Simulation summary

Q: What does DFT (PBEsol) give for a gallium substitutional on germanium (Ga_Ge) in Mg2SnGeO6 [R3, rhombohedral] (site fraction 1/4)?
A: The net magnetic moment of the simulation cell (spin only) is 0.931 μB and the largest on-site spin moment is 0.085 μB.

Q: What does BLYP give for P substituting for O (next to 2 Hf) in Ba3HfTi2O9 [Cmm2] (1 in 18)?
A: The net magnetic moment of the simulation cell (spin only) is 1 μB and the largest on-site spin moment is 0.558 μB.

Task: estimate the DFT (PBE) result for N substituting for O (site 2 of 2) in ScGa2AlO6 [R3] (16.7% N).
Answer: net magnetic moment of the simulation cell (spin only) 1 μB and largest on-site spin moment 0.557 μB

Task: estimate the DFT (r2SCAN) result for a neutral Br vacancy in K2BrCl [P4/mmm] (32-atom cell).
Answer: net magnetic moment of the simulation cell (spin only) 1 μB and largest on-site spin moment 0.011 μB

Task: estimate the r2SCAN+rVV10 result for an oxygen substitutional on chlorine (O_Cl) in MnCl2 (manganese(II) chloride) [C2/m, monoclinic] (site fraction 1/24).
Answer: net magnetic moment of the simulation cell (spin only) 1 μB and largest on-site spin moment 4.445 μB

Task: estimate the DFT (PBE) result for a neutral hafnium vacancy (V_Hf) in HfSnSe4 [P-3m1, trigonal] (24 atoms per supercell) (remark: doubtful: the moment doesn't fit the electron count, so bands are partly filled on this k-mesh).
Answer: net magnetic moment of the simulation cell (spin only) 0.546 μB and largest on-site spin moment 0.103 μB

Q: What does DFT-LDA give for a zinc substitutional on aluminum (Zn_Al) (site 2 of 2) in Al5GaN6 [P31m, trigonal] (x_Zn = 6.67%)?
A: The net magnetic moment of the simulation cell (spin only) is 0.924 μB and the largest on-site spin moment is 0.121 μB.

Task: estimate the DFT (PBE) result for a neutral P vacancy (4-fold site) in NbP2 [C2/m] (36-atom cell) (remark: doubtful).
Answer: net magnetic moment of the simulation cell (spin only) 0.001 μB and largest on-site spin moment 0.000 μB

Task: estimate the DFT (PBEsol) result for a fluorine substitutional on oxygen (F_O) in a sheet of YOI (yttrium oxyiodide) (site fraction 1/8).
Answer: net magnetic moment of the simulation cell (spin only) 1 μB and largest on-site spin moment 0.076 μB

Q: What does DFT (PBEsol) give for a neutral nitrogen vacancy (V_N) (next to 2 Al and 2 B) in GaAlB2N4 [Amm2, orthorhombic] (32 atoms per supercell)?
A: The net magnetic moment of the simulation cell (spin only) is 1 μB and the largest on-site spin moment is 0.076 μB.

Q: What does DFT (PBEsol) give for a neutral silicon vacancy (V_Si) in wurtzite silicon carbide (36 atoms per supercell) (remark: doubtful)?
A: The net magnetic moment of the simulation cell (spin only) is 0.222 μB and the largest on-site spin moment is 0.141 μB.

Task: estimate the DFT (PBE) result for a fluorine substitutional on oxygen (F_O) (site 1 of 2) in SnSiO4 [C222_1, orthorhombic] (site fraction 1/16).
Answer: net magnetic moment of the simulation cell (spin only) 1 μB and largest on-site spin moment 0.114 μB